Simulation summary

1. VSbO$_4$ [I4$_1$md, no. 109]: DFT-r2SCAN μ$_{0M}$ 0.35 T
2. RhNi$_6$Co [P4/mmm, no. 123]: DFT-r2SCAN μ$_{0M}$ 0.98 T, spin polarization at the Fermi level -68 %
3. Hf4C2Se [R-3m]: DFT-r2SCAN μ$_{0M}$ 0.032 T, spin polarization at the Fermi level 37 %
4. Pt$_4$Pd [Immm, no. 71]: DFT-r2SCAN μ$_{0M}$ 0.21 T, spin polarization at the Fermi level -17 %
5. RbNiUS3 [Cmcm]: DFT-r2SCAN μ$_{0M}$ 0.080 T, spin polarization at the Fermi level 100 %
6. V$_2$MnS$_6$ [C2/m, no. 12]: r2SCAN+rVV10 μ$_{0M}$ 0.36 T, spin polarization at the Fermi level 86 %
7. ZrNpSrO$_6$ [P-31c, no. 163]: DFT-r2SCAN μ$_{0M}$ 0.082 T
8. Sc2Zn3In [Fmmm]: DFT-r2SCAN μ$_{0M}$ 0.076 T, spin polarization at the Fermi level 14 %
9. CoCu$_3$S$_4$ [I-42m, no. 121]: DFT-r2SCAN μ$_{0M}$ 0.13 T, spin polarization at the Fermi level 11 %
10. Mn2Pd4AlSn [R-3m]: DFT-r2SCAN μ$_{0M}$ 0.84 T, spin polarization at the Fermi level 2 %
11. PdCo$_2$NiTe$_6$ [R3, no. 146]: DFT-r2SCAN μ$_{0M}$ 0.088 T, spin polarization at the Fermi level 0.0 %
12. Sc6Sn2N [Fm-3m]: DFT-r2SCAN μ$_{0M}$ 0.29 T, spin polarization at the Fermi level 58 %